Calculated properties

DD-PBE0 on HSE06 geometries run on monoclinic hafnium(IV) oxide, Nb_Hf–S_O pair, charge -1, spin 1, on the O site with 3 Hf at a mean 2.08 Å, about C1 symmetry, nucleus: O with 3 Hf at 2.12 to 2.23 Å and 1 Nb at 2.24 Å, 2.24 Å from the atom with the most spin finished: isotropic hyperfine parameter a for ¹⁷O = 1.30 MHz, uniaxial hyperfine constant b of the oxygen-17 nucleus (A∥ = a + 2b) = 1.61 MHz, ¹⁷O quadrupole coupling constant = -1.47 MHz, local spin population from Voronoi analysis = 0.056 electrons
PBEsol on HSE06 geometries run on theta-Al2O3 (space group C2/m), Mg on Al's site next to interstitial H, charge +1, spin 1/2, on the Al site with 6 O at a mean 1.93 Å, about C1 symmetry, nucleus: O with 2 Al at 1.73 Å and 1 Mg at 1.94 Å, 2.82 Å from the atom with the most spin (remark: HSE06, which gave the structure, may spread the hole too far) finished: isotropic hyperfine parameter a for ¹⁷O = -2.85 MHz, uniaxial hyperfine constant b of the oxygen-17 nucleus (A∥ = a + 2b) = -7.37 MHz, ¹⁷O quadrupole coupling constant = 2.54 MHz, local spin population from Voronoi analysis = 0.047 electrons
DD-PBE0 on HSE06 geometries run on monoclinic zirconium(IV) oxide, Rh_Zr center, charge +2, spin 3/2, about C1 symmetry, nucleus: O with 1 Rh at 2.13 Å and 3 Zr at 2.20 to 2.50 Å, 2.13 Å from the atom with the most spin (remark: a lower, rearranged state exists) finished: isotropic hyperfine parameter a for ¹⁷O = -3.87 MHz, uniaxial hyperfine constant b of the oxygen-17 nucleus (A∥ = a + 2b) = -2.21 MHz, ¹⁷O quadrupole coupling constant = -4.43 MHz, local spin population from Voronoi analysis = 0.059 electrons
PBEsol on HSE06 geometries run on HfZrO4 (space group Pc), Ti on Hf's site next to Y on Zr's site, polar orthorhombic phase, Hf and Zr in alternate (001) planes, charge 0, spin 1/2, about C1 symmetry, nucleus: O with 1 Ti at 1.93 Å, 1 Zr at 2.29 Å and 1 Hf at 2.46 Å, 2.23 Å from the atom with the most spin (remark: a lower, rearranged state exists) finished: isotropic hyperfine parameter a for ¹⁷O = -32.1 MHz, uniaxial hyperfine constant b of the oxygen-17 nucleus (A∥ = a + 2b) = -65.5 MHz, ¹⁷O quadrupole coupling constant = -5.91 MHz, local spin population from Voronoi analysis = 0.431 electrons